Computed values

Q: What does PBE give for LiCuS (P63/mmc) (+3% biaxial strain in the (0001) plane, other dimensions held)?
A: The me* is 0.12 m_0.